## bare W(110), reaction W(CO)6 → W(CO)5* + CO*, 1.13 nm² cell, gas at 10 Pa
transition-state theory on rev-vdW-DF2//r2SCAN+rVV10 results
remark: this method missed its lab check on sticking probabilities; a lower path may exist; other bonds change too
base-10 logarithm of the reverse rate coefficient in s⁻¹ at 250 °C: 5.1
log10 of the fraction of impinging molecules that react at 250 °C: 0.0